Calculated properties

1. TaGe (tantalum germanide) (F-43m, no. 216): r²SCAN volume per atom 24.7 A^3/atom
2. Cs4LiAgV2O8 (Cm), +3% uniaxial strain along [100]: GGA-PBE calculated lowest direct bandgap 3.172 eV
3. InGa2As2Bi (P3m1): PET-OMat-S (machine-learned potential) (remark: without LO-TO splitting) top zone-centre optical mode 225 cm-1
4. Ni4N (Pm-3m): LDA (VWN) net spin moment 0.24 Bohr magnetons per atom
5. Ba2TiSnO6 (barium titanium tin oxide) (Amm2, no. 38): GGA-PBEsol (remark: doubtful) harmonic average of the effective mass of holes over crystal directions 1.072 m₀
6. K-Mg-Sn compound K2Mg5Sn3 (I4/mmm, no. 139): PET-OMAD-S (machine-learned potential) volume per atom 28.4 A^3/atom
7. Au2CoAl (P3m1), at 2.5 GPa: GGA-PBEsol calculated band gap 0.00 eV
8. Pt3SSe3Te2 (P3m1, no. 156), +1.5% biaxial strain in the (0001) plane: GGA-PBE (remark: doubtful) N(E) within ~0.2 eV of EF 0.292 states/eV per atom